Relaxed structures from a DFT study of SiH4 adsorbed on Si-terminated TaSi2(10-12) precovered with 7.9 CH3O per nm²

They can include metastable forms and reference structures, such as a clean host or a free molecule. Learned potentials proposed many of the starting structures, and made any amorphous part.

A slab (C12H40O12Si61Ta27), relaxed in rev-vdW-DF2 with the first 45 atoms held:
152
Lattice="14.3049 0 0 -4.6427 10.6756 0 0 0 27.5" pbc="T T F"
Si 10.787 1.638 6
Si 6.519 2.264 6.038
Si -0.298 5.197 6
Si 9.74 5.822 6.038
Si 2.923 8.755 6
Si -1.344 9.381 6.038
Si 13.721 0.529 6.488
Si 2.636 4.087 6.488
Si 5.857 7.646 6.488
Ta 8.317 0.564 6.88
Si 4.068 1.101 6.86
Ta 11.538 4.123 6.88
Si 7.289 4.66 6.86
Ta 0.454 7.681 6.88
Si 10.509 8.218 6.86
Ta 0.257 3.004 7.31
Ta 3.478 6.563 7.31
Ta 6.698 10.121 7.31
Ta 1.67 0.107 7.74
Ta 4.891 3.665 7.74
Ta 8.112 7.224 7.74
Si 9.069 3.049 7.759
Si -2.015 6.607 7.759
Si 1.205 10.166 7.759
Si 12.182 1.921 8.132
Si 1.098 5.48 8.132
Si 4.319 9.038 8.132
Si 6.761 2.045 8.581
Si 2.493 2.671 8.62
Si 9.981 5.604 8.581
Si 5.714 6.229 8.62
Si -1.103 9.162 8.581
Si 8.935 9.788 8.62
Si 9.695 0.936 9.069
Si -1.389 4.494 9.069
Si 1.831 8.053 9.069
Si 0.042 1.508 9.442
Si 3.263 5.067 9.442
Si 6.483 8.625 9.442
Ta 4.291 0.971 9.461
Ta 7.512 4.53 9.461
Ta 10.733 8.088 9.461
Ta 10.536 3.411 9.891
Ta -0.548 6.97 9.891
Ta 2.672 10.528 9.891
Si 5.037 3.444 10.301
Ta 0.863 4.065 10.332
Ta 4.057 7.636 10.288
Si -2.822 10.556 10.321
Ta 11.95 0.557 10.372
Si 8.303 7.041 10.355
Si 8.128 2.329 10.674
Si 11.388 5.866 10.719
Si 0.32 9.423 10.765
Si 2.715 2.454 11.205
Si 12.794 3.113 11.194
Si 5.925 6.042 11.221
Si 1.674 6.65 11.185
Si 9.174 9.569 11.158
Si 4.941 10.197 11.163
Si 5.683 1.418 11.626
Si -2.149 8.495 11.664
Si 8.883 4.96 11.768
Ta 0.315 1.337 12.033
Si 10.226 1.862 12.019
Ta 3.527 4.977 11.963
Ta 6.699 8.511 12.037
Si -0.772 5.509 12.104
Si 2.497 9.004 12.15
Ta 3.417 0.27 12.367
Ta 6.519 3.84 12.383
Ta 9.862 7.393 12.52
Ta 7.85 0.803 12.804
Si 1.214 4.296 12.913
Ta 11.15 4.407 12.938
Si 4.297 7.409 12.86
Ta 0.086 8.005 12.948
Si 12.266 1.831 13.19
Si 4.178 2.716 13.175
Si 8.741 3.08 13.446
Si 7.394 6.432 13.358
Si -3.547 9.817 13.443
Si 8.175 10.042 13.595
O 0.803 2.795 13.694
Si -2.192 6.916 13.728
Si 4.984 9.776 13.732
Si 2.116 6.44 13.843
O 6.665 5.12 14.248
O 8.76 6.761 14.395
Si 4.847 0.041 14.532
O 6.549 0.536 14.629
O 9.711 3.87 14.645
O 11.945 5.39 14.755
O 0.359 9.036 14.914
C 1.05 2.509 15.081
O -3.091 10.107 15.061
H 1.676 1.613 15.153
H -0.332 5.13 15.158
H 4.815 5.287 15.202
O 8.156 9.837 15.275
C 5.868 5.075 15.44
O 2.826 6.229 15.39
O 5.034 9.617 15.412
H 1.55 3.37 15.545
H 0.085 2.323 15.576
C -1.314 4.951 15.625
H 10.423 2.281 15.81
H 3.92 2.525 15.813
H -1.435 3.874 15.814
C 9.008 6.586 15.788
H 6.431 8.117 15.791
H 8.162 0.57 15.926
C 7.123 0.921 15.9
C 9.984 3.285 15.929
H 5.963 4.063 15.862
H 10.09 6.479 15.942
H -2.384 8.334 15.908
H 12.337 1.067 15.988
H 7.089 2.021 15.986
O 4.312 0.486 16.066
H 8.504 5.677 16.145
H 4.706 7.675 16.076
H 6.24 5.818 16.16
C 0.808 8.507 16.171
H 1.908 8.462 16.189
C 5.455 8.48 16.155
C -2.958 9.246 16.172
C 12.817 0.123 16.308
H 0.397 7.494 16.269
H 8.633 7.469 16.332
H 9.044 3.21 16.497
H 10.678 3.944 16.464
H 13.852 0.344 16.621
C 4.042 1.758 16.604
H 1.282 5.424 16.569
H -1.377 5.513 16.575
C 2.361 5.654 16.59
H 10.36 8.941 16.556
H 6.555 0.469 16.725
H 2.91 4.716 16.799
H 0.429 9.145 16.981
H -2.401 9.785 16.955
H 3.11 1.713 17.195
H 5.559 8.778 17.212
H 7.617 10.397 17.171
H 4.862 2.08 17.273
H 2.546 6.349 17.429
H 7.316 3.886 18.429
H 5.05 4.751 18.607
H 6.946 6.274 18.706
Si 6.454 4.917 19.077
H 6.51 4.751 20.556

A slab (C12H40O12Si61Ta27), relaxed in rev-vdW-DF2 with the first 45 atoms held:
152
Lattice="14.3049 0 0 -4.6427 10.6756 0 0 0 27.5" pbc="T T F"
Si 10.787 1.638 6
Si 6.519 2.264 6.038
Si -0.298 5.197 6
Si 9.74 5.822 6.038
Si 2.923 8.755 6
Si -1.344 9.381 6.038
Si 13.721 0.529 6.488
Si 2.636 4.087 6.488
Si 5.857 7.646 6.488
Ta 8.317 0.564 6.88
Si 4.068 1.101 6.86
Ta 11.538 4.123 6.88
Si 7.289 4.66 6.86
Ta 0.454 7.681 6.88
Si 10.509 8.218 6.86
Ta 0.257 3.004 7.31
Ta 3.478 6.563 7.31
Ta 6.698 10.121 7.31
Ta 1.67 0.107 7.74
Ta 4.891 3.665 7.74
Ta 8.112 7.224 7.74
Si 9.069 3.049 7.759
Si -2.015 6.607 7.759
Si 1.205 10.166 7.759
Si 12.182 1.921 8.132
Si 1.098 5.48 8.132
Si 4.319 9.038 8.132
Si 6.761 2.045 8.581
Si 2.493 2.671 8.62
Si 9.981 5.604 8.581
Si 5.714 6.229 8.62
Si -1.103 9.162 8.581
Si 8.935 9.788 8.62
Si 9.695 0.936 9.069
Si -1.389 4.494 9.069
Si 1.831 8.053 9.069
Si 0.042 1.508 9.442
Si 3.263 5.067 9.442
Si 6.483 8.625 9.442
Ta 4.291 0.971 9.461
Ta 7.512 4.53 9.461
Ta 10.733 8.088 9.461
Ta 10.536 3.411 9.891
Ta -0.548 6.97 9.891
Ta 2.672 10.528 9.891
Si 5.036 3.435 10.298
Ta 0.866 4.067 10.339
Ta 4.058 7.632 10.284
Si -2.825 10.56 10.327
Ta 11.96 0.552 10.369
Si 8.293 7.045 10.36
Si 8.126 2.327 10.662
Si 11.385 5.858 10.725
Si 0.325 9.437 10.785
Si 2.718 2.441 11.203
Si 12.792 3.105 11.183
Si 5.924 6.041 11.22
Si 1.672 6.661 11.202
Si 9.21 9.58 11.174
Si 4.945 10.187 11.158
Si 5.665 1.396 11.644
Si -2.113 8.456 11.662
Si 8.874 4.957 11.761
Ta 0.299 1.363 12.005
Si 10.225 1.849 12.007
Ta 3.528 4.973 11.956
Si -0.772 5.52 12.12
Ta 6.702 8.508 12.058
Si 2.499 9.009 12.132
Ta 3.382 0.257 12.417
Ta 6.506 3.836 12.377
Ta 9.84 7.399 12.527
Ta 7.867 0.816 12.772
Si 1.229 4.277 12.911
Ta 11.11 4.307 12.91
Si 4.301 7.404 12.855
Ta 0.116 8.03 13.013
Si 12.274 1.765 13.15
Si 4.157 2.726 13.181
Si -3.571 9.823 13.274
Si 8.74 3.078 13.422
Si 7.368 6.403 13.362
O 0.797 2.778 13.692
Si -2.294 6.757 13.684
Si 8.251 9.933 13.668
Si 2.14 6.394 13.84
Si 4.982 9.811 13.75
O 6.654 5.094 14.271
O 8.754 6.715 14.387
Si 4.92 0.151 14.499
O 6.575 0.777 14.603
O 9.72 3.827 14.641
O 11.916 5.298 14.736
O -1.268 7.603 14.763
O 0.739 9.2 14.819
H 1.698 1.553 15.086
C 1.033 2.428 15.06
H -0.343 5.077 15.1
H 4.82 5.373 15.243
O 8.065 9.839 15.345
O 2.844 6.074 15.374
O 4.977 9.556 15.423
H 0.068 2.178 15.525
C 5.85 5.059 15.463
H 6.276 7.928 15.516
H 1.5 3.272 15.584
C -1.313 4.858 15.574
H 2.638 8.887 15.633
H 10.451 2.2 15.744
H -1.407 3.773 15.721
C 7.15 1.237 15.836
H 7.215 2.339 15.806
H 5.851 4.022 15.829
C 9.021 6.559 15.777
H -1.953 9.301 15.768
H 8.158 0.808 15.925
H 3.833 2.497 15.857
C 10.041 3.211 15.901
H 10.096 6.379 15.911
C 1.578 8.832 15.924
C -1.681 8.256 15.975
O 4.369 0.485 16.067
C 5.508 8.439 16.12
H -4.338 10.313 16.075
H 6.288 5.719 16.227
H 8.472 5.692 16.17
H 1.32 7.811 16.218
H 8.715 7.476 16.308
H 10.775 3.844 16.413
H -2.549 7.723 16.39
H 4.698 7.726 16.353
C 8.899 10.334 16.368
H 9.129 3.154 16.513
H -1.373 5.381 16.544
H 13.264 0.696 16.63
C 3.983 1.719 16.63
H 1.195 5.576 16.58
C 2.299 5.618 16.589
H 6.534 0.927 16.689
H -0.853 8.23 16.695
H 2.68 4.606 16.822
H 1.377 9.511 16.765
H 5.978 8.788 17.054
H 3.04 1.588 17.187
H 4.753 2.081 17.337
H 8.767 9.71 17.268
H 2.608 6.29 17.411
H 10.486 0.569 17.886
H 3.854 9.96 18.488
H 8.489 1.709 18.687
Si 9.324 0.478 18.813
H 9.812 0.377 20.219

A slab (C12H40O12Si61Ta27), relaxed in rev-vdW-DF2 with the first 45 atoms held:
152
Lattice="14.3049 0 0 -4.6427 10.6756 0 0 0 27.5" pbc="T T F"
Si 10.787 1.638 6
Si 6.519 2.264 6.038
Si -0.298 5.197 6
Si 9.74 5.822 6.038
Si 2.923 8.755 6
Si -1.344 9.381 6.038
Si 13.721 0.529 6.488
Si 2.636 4.087 6.488
Si 5.857 7.646 6.488
Ta 8.317 0.564 6.88
Si 4.068 1.101 6.86
Ta 11.538 4.123 6.88
Si 7.289 4.66 6.86
Ta 0.454 7.681 6.88
Si 10.509 8.218 6.86
Ta 0.257 3.004 7.31
Ta 3.478 6.563 7.31
Ta 6.698 10.121 7.31
Ta 1.67 0.107 7.74
Ta 4.891 3.665 7.74
Ta 8.112 7.224 7.74
Si 9.069 3.049 7.759
Si -2.015 6.607 7.759
Si 1.205 10.166 7.759
Si 12.182 1.921 8.132
Si 1.098 5.48 8.132
Si 4.319 9.038 8.132
Si 6.761 2.045 8.581
Si 2.493 2.671 8.62
Si 9.981 5.604 8.581
Si 5.714 6.229 8.62
Si -1.103 9.162 8.581
Si 8.935 9.788 8.62
Si 9.695 0.936 9.069
Si -1.389 4.494 9.069
Si 1.831 8.053 9.069
Si 0.042 1.508 9.442
Si 3.263 5.067 9.442
Si 6.483 8.625 9.442
Ta 4.291 0.971 9.461
Ta 7.512 4.53 9.461
Ta 10.733 8.088 9.461
Ta 10.536 3.411 9.891
Ta -0.548 6.97 9.891
Ta 2.672 10.528 9.891
Si 5.019 3.446 10.324
Ta 0.868 4.083 10.29
Si 8.256 7.018 10.33
Ta 4.055 7.608 10.29
Ta 11.948 0.543 10.372
Si -2.802 10.554 10.366
Si 8.132 2.319 10.665
Si 11.385 5.851 10.721
Si 0.276 9.437 10.765
Si 12.8 3.082 11.149
Si 9.153 9.555 11.105
Si 2.759 2.472 11.179
Si 5.933 6.018 11.208
Si 1.657 6.633 11.207
Si 4.962 10.182 11.19
Si 5.675 1.385 11.672
Si -2.147 8.48 11.676
Si 8.877 4.916 11.76
Si 10.246 1.867 11.977
Ta 3.452 4.961 12.014
Ta 0.359 1.378 12.05
Si -0.768 5.476 12.106
Ta 6.718 8.487 12.068
Si 2.39 9.009 12.068
Ta 6.51 3.816 12.397
Ta 9.794 7.302 12.429
Ta 3.426 0.319 12.479
Ta 7.9 0.807 12.772
Si 1.06 3.79 12.845
Si 4.379 7.769 12.778
Ta 11.151 4.273 12.89
Ta 0.037 7.992 12.975
Si 4.161 2.745 13.213
Si 12.307 1.891 13.274
Si 7.431 6.382 13.33
Si 8.751 3.069 13.428
Si 9.558 9.64 13.451
H -0.3 1.716 13.749
Si -2.367 6.767 13.667
Si 1.272 5.853 13.823
O 3.888 6.436 13.761
Si 4.998 9.872 13.903
Si 7.393 10.374 14.083
Si 1.56 0.784 14.195
O 6.538 5.149 14.226
H -1.789 10.379 14.168
O 8.808 6.513 14.417
Si 5.035 0.099 14.495
O 6.684 0.681 14.637
O 9.764 3.715 14.677
O 11.852 5.354 14.73
O -1.436 7.743 14.704
O 0.734 9.118 14.787
H -3.778 10.052 14.819
C 4.24 6.318 15.155
H 5.21 6.797 15.315
H 2.29 3.632 15.397
H 4.289 5.25 15.391
H 10.252 1.859 15.538
H -1.201 3.917 15.542
O 1.52 5.571 15.483
O 4.587 9.314 15.461
H 1.57 1.401 15.56
C 6.784 4.735 15.573
H 7.83 4.421 15.695
C 8.844 7.195 15.67
H 8.053 7.961 15.742
H 2.585 8.877 15.704
C 10.128 2.917 15.819
H 6.106 3.898 15.79
C -1.533 4.946 15.753
H -0.658 5.603 15.78
H 3.473 6.807 15.762
H 9.816 7.699 15.761
O 7.361 10.29 15.793
H 8.276 0.655 15.947
C 7.259 1.057 15.903
H 4.148 2.493 15.912
C 1.524 8.682 15.912
H 7.283 2.153 15.968
O 4.471 0.432 16.06
C 1.834 4.34 16.11
H 1.354 7.611 16.058
C -1.626 8.118 16.074
H 13.036 1.395 16.194
H 11.067 3.299 16.227
H -1.627 9.213 16.162
H 6.575 5.563 16.268
H -2.581 7.709 16.432
H 0.924 3.873 16.527
H 8.736 6.464 16.49
C 12.877 0.377 16.604
H 9.338 3.006 16.583
H 6.665 0.646 16.729
C 4.203 1.68 16.66
H -2.05 4.987 16.727
H -0.811 7.708 16.688
H 6.006 8.363 16.673
C 5.102 8.991 16.731
H 9.223 10.567 16.702
H 1.2 9.237 16.806
H 2.542 4.528 16.936
H 3.236 1.633 17.188
H 4.321 8.443 17.289
H 5.366 9.902 17.294
H 4.989 1.937 17.395
H 12.431 0.471 17.608

A slab (C12H40O12Si61Ta27), relaxed in rev-vdW-DF2 with the first 45 atoms held:
152
Lattice="14.3049 0 0 -4.6427 10.6756 0 0 0 27.5" pbc="T T F"
Si 10.787 1.638 6
Si 6.519 2.264 6.038
Si -0.298 5.197 6
Si 9.74 5.822 6.038
Si 2.923 8.755 6
Si -1.344 9.381 6.038
Si 13.721 0.529 6.488
Si 2.636 4.087 6.488
Si 5.857 7.646 6.488
Ta 8.317 0.564 6.88
Si 4.068 1.101 6.86
Ta 11.538 4.123 6.88
Si 7.289 4.66 6.86
Ta 0.454 7.681 6.88
Si 10.509 8.218 6.86
Ta 0.257 3.004 7.31
Ta 3.478 6.563 7.31
Ta 6.698 10.121 7.31
Ta 1.67 0.107 7.74
Ta 4.891 3.665 7.74
Ta 8.112 7.224 7.74
Si 9.069 3.049 7.759
Si -2.015 6.607 7.759
Si 1.205 10.166 7.759
Si 12.182 1.921 8.132
Si 1.098 5.48 8.132
Si 4.319 9.038 8.132
Si 6.761 2.045 8.581
Si 2.493 2.671 8.62
Si 9.981 5.604 8.581
Si 5.714 6.229 8.62
Si -1.103 9.162 8.581
Si 8.935 9.788 8.62
Si 9.695 0.936 9.069
Si -1.389 4.494 9.069
Si 1.831 8.053 9.069
Si 0.042 1.508 9.442
Si 3.263 5.067 9.442
Si 6.483 8.625 9.442
Ta 4.291 0.971 9.461
Ta 7.512 4.53 9.461
Ta 10.733 8.088 9.461
Ta 10.536 3.411 9.891
Ta -0.548 6.97 9.891
Ta 2.672 10.528 9.891
Ta 11.95 0.526 10.306
Si 5.049 3.438 10.311
Ta 0.855 4.061 10.305
Si 8.302 7.046 10.331
Ta 4.06 7.642 10.284
Si -2.842 10.582 10.341
Si 8.167 2.326 10.706
Si 11.392 5.856 10.714
Si 0.319 9.435 10.757
Si 2.718 2.465 11.206
Si 12.767 3.09 11.205
Si 5.91 6.025 11.204
Si 1.685 6.661 11.156
Si 4.906 10.197 11.168
Si 9.144 9.607 11.377
Si -2.14 8.502 11.627
Si 5.707 1.403 11.652
Si 8.892 4.952 11.766
Ta 0.269 1.423 12.023
Ta 3.515 4.982 11.972
Ta 6.674 8.509 11.984
Si 10.346 1.861 12.134
Si -0.772 5.535 12.133
Si 2.496 9.022 12.144
Ta 3.407 0.282 12.357
Ta 6.531 3.841 12.397
Ta 9.862 7.365 12.436
Ta 7.901 0.808 12.838
Si 1.202 4.255 12.835
Si 12.138 0.139 12.925
Si 4.297 7.439 12.86
Ta 0.079 8.034 12.932
Ta 11.185 4.463 12.959
Si 4.193 2.717 13.176
Si 7.425 6.451 13.281
Si -3.499 9.894 13.375
Si 8.766 3.103 13.498
Si -2.245 7.016 13.73
Si 12.419 2.297 13.775
O 0.774 2.858 13.776
Si 2.061 6.458 13.757
Si 5.023 9.738 13.795
O 6.505 5.263 14.19
O 8.717 6.773 14.419
Si 4.816 0.035 14.517
O 6.519 0.549 14.625
O 9.703 3.98 14.649
O -2.381 5.582 14.799
O 0.371 9.036 14.91
O -3.837 10.065 15.034
C 1.284 2.659 15.119
H 1.596 1.612 15.207
H 2.134 3.333 15.277
H -0.346 5.347 15.266
H 8.715 8.683 15.277
O 5.393 9.104 15.342
H 3.995 4.885 15.412
O 2.275 6.06 15.393
O 12.574 2.143 15.454
C 8.462 7.648 15.541
C 6.639 4.971 15.581
H 12.468 0.062 15.687
C -1.337 5.294 15.746
H 8.122 0.956 15.842
H 0.481 2.889 15.832
H 6.088 4.043 15.787
H 7.4 7.614 15.828
C 7.03 1.027 15.884
H 4.116 2.548 15.918
H 7.695 4.85 15.853
H 4.212 6.578 15.949
H -3.011 8.353 15.916
H 6.75 2.083 16.023
C 3.521 5.714 15.967
O 4.287 0.468 16.063
C 9.901 3.771 16.056
H 1.983 8.567 16.15
C -3.198 9.425 16.127
H 10.794 3.153 16.218
H -1.497 4.289 16.152
H 6.203 5.793 16.169
C 0.882 8.543 16.162
C 12.728 0.974 16.251
H 0.558 7.505 16.283
H 9.093 7.307 16.377
H -2.232 9.904 16.35
H 9.018 3.269 16.481
H 10.034 4.755 16.53
H 9.911 0.132 16.563
H 13.77 0.882 16.593
H -1.382 6.048 16.551
C 5.169 9.709 16.602
H 6.642 0.427 16.719
C 4.065 1.726 16.657
H 3.355 5.406 17.014
H 0.489 9.173 16.972
H -3.86 9.497 17.007
H 4.163 9.459 16.988
H 12.063 1.06 17.126
H 3.067 1.741 17.128
H 5.919 9.323 17.313
H 4.819 1.917 17.443
H 6.71 4.048 18.535
H 8.382 5.809 18.676
H 6.014 6.367 18.778
Si 7.045 5.361 19.16
H 7.074 5.209 20.641

A slab (C12H40O12Si61Ta27), relaxed in rev-vdW-DF2 with the first 45 atoms held:
152
Lattice="14.3049 0 0 -4.6427 10.6756 0 0 0 27.5" pbc="T T F"
Si 10.787 1.638 6
Si 6.519 2.264 6.038
Si -0.298 5.197 6
Si 9.74 5.822 6.038
Si 2.923 8.755 6
Si -1.344 9.381 6.038
Si 13.721 0.529 6.488
Si 2.636 4.087 6.488
Si 5.857 7.646 6.488
Ta 8.317 0.564 6.88
Si 4.068 1.101 6.86
Ta 11.538 4.123 6.88
Si 7.289 4.66 6.86
Ta 0.454 7.681 6.88
Si 10.509 8.218 6.86
Ta 0.257 3.004 7.31
Ta 3.478 6.563 7.31
Ta 6.698 10.121 7.31
Ta 1.67 0.107 7.74
Ta 4.891 3.665 7.74
Ta 8.112 7.224 7.74
Si 9.069 3.049 7.759
Si -2.015 6.607 7.759
Si 1.205 10.166 7.759
Si 12.182 1.921 8.132
Si 1.098 5.48 8.132
Si 4.319 9.038 8.132
Si 6.761 2.045 8.581
Si 2.493 2.671 8.62
Si 9.981 5.604 8.581
Si 5.714 6.229 8.62
Si -1.103 9.162 8.581
Si 8.935 9.788 8.62
Si 9.695 0.936 9.069
Si -1.389 4.494 9.069
Si 1.831 8.053 9.069
Si 0.042 1.508 9.442
Si 3.263 5.067 9.442
Si 6.483 8.625 9.442
Ta 4.291 0.971 9.461
Ta 7.512 4.53 9.461
Ta 10.733 8.088 9.461
Ta 10.536 3.411 9.891
Ta -0.548 6.97 9.891
Ta 2.672 10.528 9.891
Si 5.039 3.442 10.311
Ta 0.855 4.071 10.276
Si -2.859 10.55 10.335
Ta 11.961 0.557 10.355
Si 8.265 7.023 10.351
Ta 4.079 7.636 10.356
Si 8.125 2.313 10.682
Si 11.375 5.853 10.73
Si 0.291 9.411 10.679
Si 4.965 10.215 11.123
Si 2.716 2.462 11.197
Si 12.791 3.083 11.174
Si 5.892 6.043 11.245
Si 9.149 9.539 11.178
Si 1.699 6.613 11.266
Si -2.131 8.428 11.609
Si 5.645 1.371 11.761
Si 8.857 4.942 11.752
Si 10.249 1.912 11.983
Ta 3.461 4.88 11.956
Ta 6.756 8.557 12.042
Si 2.415 8.979 12.013
Ta 0.244 1.329 12.12
Si -0.792 5.45 12.083
Ta 6.516 3.829 12.379
Ta 3.258 0.282 12.489
Ta 9.826 7.34 12.5
Ta 7.961 0.759 12.815
Ta 0.055 7.927 12.848
Si 0.95 3.967 12.853
Ta 11.093 4.324 12.88
Si 4.432 8.494 13.169
Si -3.575 9.631 13.172
Si 12.226 1.904 13.313
Si 4.192 2.781 13.334
Si 7.351 6.418 13.345
Si 8.726 3.088 13.473
Si 0.885 10.241 13.486
Si 8.219 10.195 13.539
Si -2.269 6.803 13.677
Si 5.686 10.557 13.845
H 0.283 1.574 14.014
Si 2.436 5.553 14.139
H 3.941 0.054 14.208
O 6.444 5.219 14.236
Si 1.864 1.366 14.338
O 8.774 6.594 14.381
O 1.281 6.85 14.464
O 6.597 0.346 14.606
O 9.72 3.916 14.618
O 11.962 5.37 14.711
O -1.294 7.8 14.71
O 3.924 7.882 14.668
H 2.076 2.745 14.899
O 4.756 2.734 14.923
H -0.313 5.118 15.129
O 8.684 10.014 15.161
H 5.838 7.676 15.494
O 5.853 10.246 15.519
H 1.623 0.583 15.607
C -1.294 4.918 15.58
C 6.506 4.858 15.623
H 1.106 8.532 15.628
H -1.397 3.831 15.72
H 7.137 3.963 15.746
O 2.754 5.031 15.701
C 8.905 7.124 15.705
H -2.692 9.011 15.686
C 1.259 7.46 15.77
C 4.775 7.579 15.768
H 9.867 7.649 15.77
H 8.109 7.852 15.921
C -1.706 8.553 15.854
C 6.853 0.041 15.978
H 4.162 1.056 16.013
H 12.764 1.179 15.979
C 10.005 3.711 16.002
H 5.49 4.62 15.956
H -0.98 9.357 16.035
C 4.391 2.131 16.134
H 10.809 2.969 16.114
H 4.561 6.555 16.101
H 2.951 9.909 16.052
H 9.264 1.123 16.158
H 6.912 5.687 16.214
C 13.218 0.209 16.265
H 2.208 7.293 16.289
H 10.326 4.667 16.433
H 8.884 6.299 16.432
H 0.425 7.057 16.358
C 9.976 0.379 16.547
H 7.231 0.953 16.458
H 9.1 3.355 16.517
H 1.336 3.728 16.508
H 1.278 10.417 16.48
H 3.509 2.617 16.575
H -1.385 5.435 16.551
H 4.574 8.28 16.596
H -0.084 0.406 16.678
H -1.747 7.886 16.734
H 5.234 2.228 16.841
C 1.944 4.605 16.788
H 7.95 10.416 17.042
H 10.785 0.916 17.071
H 1.274 5.398 17.152
H 4.812 10.423 17.29
H 2.611 4.321 17.617

A slab (C12H40O12Si61Ta27), relaxed in rev-vdW-DF2 with the first 45 atoms held:
152
Lattice="14.3049 0 0 -4.6427 10.6756 0 0 0 27.5" pbc="T T F"
Si 10.787 1.638 6
Si 6.519 2.264 6.038
Si -0.298 5.197 6
Si 9.74 5.822 6.038
Si 2.923 8.755 6
Si -1.344 9.381 6.038
Si 13.721 0.529 6.488
Si 2.636 4.087 6.488
Si 5.857 7.646 6.488
Ta 8.317 0.564 6.88
Si 4.068 1.101 6.86
Ta 11.538 4.123 6.88
Si 7.289 4.66 6.86
Ta 0.454 7.681 6.88
Si 10.509 8.218 6.86
Ta 0.257 3.004 7.31
Ta 3.478 6.563 7.31
Ta 6.698 10.121 7.31
Ta 1.67 0.107 7.74
Ta 4.891 3.665 7.74
Ta 8.112 7.224 7.74
Si 9.069 3.049 7.759
Si -2.015 6.607 7.759
Si 1.205 10.166 7.759
Si 12.182 1.921 8.132
Si 1.098 5.48 8.132
Si 4.319 9.038 8.132
Si 6.761 2.045 8.581
Si 2.493 2.671 8.62
Si 9.982 5.604 8.581
Si 5.714 6.229 8.62
Si -1.103 9.162 8.581
Si 8.935 9.788 8.62
Si 9.695 0.936 9.069
Si -1.389 4.494 9.069
Si 1.831 8.053 9.069
Si 0.042 1.508 9.442
Si 3.263 5.067 9.442
Si 6.483 8.625 9.442
Ta 4.291 0.971 9.461
Ta 7.512 4.53 9.461
Ta 10.733 8.088 9.461
Ta 10.536 3.411 9.891
Ta -0.548 6.97 9.891
Ta 2.672 10.528 9.891
Si 5.035 3.44 10.313
Ta 0.854 4.05 10.296
Si 8.299 7.048 10.345
Ta 4.061 7.631 10.32
Si -2.829 10.555 10.342
Ta 11.947 0.556 10.358
Si 8.121 2.328 10.669
Si 11.381 5.872 10.736
Si 0.329 9.43 10.776
Si 9.182 9.572 11.119
Si 4.899 10.093 11.093
Si 2.702 2.446 11.205
Si 12.778 3.083 11.209
Si 5.93 6.046 11.199
Si 1.689 6.672 11.165
Si 5.688 1.41 11.651
Si -2.166 8.488 11.657
Si 8.88 4.975 11.768
Si 10.203 2.011 12.003
Ta 3.5 5.007 11.996
Ta 6.755 8.514 11.998
Ta 0.26 1.297 12.056
Si -0.76 5.514 12.111
Si 2.511 9.008 12.152
Ta 3.406 0.271 12.369
Ta 6.506 3.852 12.393
Ta 9.833 7.41 12.531
Ta 7.881 0.832 12.819
Si 1.178 4.176 12.807
Ta 11.154 4.394 12.936
Ta 0.066 7.999 12.935
Si 4.439 7.543 13.108
Si 4.154 2.72 13.182
Si 12.203 1.801 13.287
Si 7.353 6.431 13.343
Si 5.702 10.564 13.315
Si 8.704 3.144 13.501
Si 8.433 9.885 13.55
Si -3.381 9.801 13.582
O 0.729 2.77 13.7
Si -2.214 6.938 13.736
Si 1.983 6.326 13.772
O 6.411 5.217 14.2
O 8.746 6.586 14.382
Si 0.216 10.674 14.512
O 6.593 0.494 14.594
O 9.702 3.915 14.691
O -2.345 5.398 14.734
O 4.263 7.653 14.806
O 0.398 9 14.897
C 0.971 2.525 15.098
H 1.713 1.723 15.191
O 8.136 9.757 15.222
O -3.133 10.09 15.246
H -0.321 5.22 15.255
O 1.972 5.843 15.405
H 6.152 8.375 15.364
H 0.024 2.199 15.549
H 3.682 4.658 15.47
H 1.315 3.451 15.573
C 6.423 4.794 15.559
H 5.657 4.013 15.67
C -1.321 4.988 15.65
C 5.109 8.324 15.723
H 8.251 0.574 15.827
H 3.847 2.44 15.808
H 10.632 2.414 15.82
H -1.412 3.905 15.815
H 7.402 4.368 15.828
C 9.008 6.796 15.774
C 7.181 0.823 15.872
H 10.095 6.731 15.912
H 4.762 9.359 15.898
H 12.389 0.965 16.017
C 10.036 3.331 15.96
H -2.323 8.303 15.967
O 4.395 0.444 16.066
H 7.069 1.904 16.058
C 3.038 5.263 16.131
H 8.647 7.79 16.075
H 1.954 8.354 16.125
H 6.186 5.648 16.215
C 0.86 8.465 16.154
C 12.881 0.009 16.281
H 0.41 7.475 16.287
C -2.828 9.226 16.318
H 8.526 6.014 16.375
H 13.934 0.213 16.537
H 9.112 3.088 16.508
H 10.611 4.07 16.531
C 4.056 1.698 16.602
H -1.462 5.528 16.604
H 3.652 6.045 16.604
H 6.694 0.259 16.678
H 5.079 7.782 16.686
H 2.622 4.614 16.922
H -3.744 8.937 16.864
H 0.548 9.143 16.959
H -2.142 9.748 17.004
H 3.153 1.597 17.23
H 4.877 2.085 17.234
H 7.726 10.259 17.161
H 7.042 3.75 18.489
H 4.798 4.638 18.784
H 6.722 6.129 18.872
Si 6.22 4.766 19.209
H 6.329 4.54 20.676
